First-principles data

antimony telluride (Fdd2)
functional: TASK
electron effective mass: 0.18 mₑ

CsNbCl6 (R-3)
functional: r²SCAN
remark: doubtful
electron effective mass: 2.27 mₑ

GaInNa$_{2}$Se$_{4}$ (I$\bar{4}$2m)
functional: r²SCAN
electron effective mass: 0.19 mₑ

Mg$_{2}$CaN$_{2}$O$_{8}$ (P$\bar{3}$)
functional: r²SCAN+rVV10
electron effective mass: 0.58 mₑ

CdZnSr$_{4}$As$_{4}$ (Cm)
functional: rev-vdW-DF2
electron effective mass: 0.09 mₑ

Hg$_{2}$MgSSe$_{2}$ (Cmc2$_{1}$)
functional: SCAN
electron effective mass: 0.08 mₑ

Ca3Zn3S4Te2 (P3m1)
functional: HSE
electron effective mass: 0.25 mₑ

AuCd2AlS4 (I-42m)
functional: HSE
electron effective mass: 0.18 mₑ

RbBiIn2I6 (R3)
functional: TASK
electron effective mass: 1.79 mₑ

TlRb$_{2}$KCl$_{6}$ (R$\bar{3}$)
functional: SG4
electron effective mass: 0.86 mₑ

Cs2KOI (P4/mmm)
functional: r²SCAN
electron effective mass: 0.40 mₑ

BeZnTe2 (Pmc21)
functional: PBEsol+D3(BJ)
electron effective mass: 0.29 mₑ

CdBeSSe (Pmc2$_{1}$)
functional: r²SCAN+D3(BJ)
electron effective mass: 0.22 mₑ

InBaAs (P3m1)
functional: rSCAN
electron effective mass: 0.49 mₑ

Ga3Al2BN6 (P3m1)
functional: GGA-PBEsol
electron effective mass: 0.28 mₑ

ZnBe$_{3}$S$_{2}$Se$_{2}$ (R3m)
functional: TM
electron effective mass: 0.38 mₑ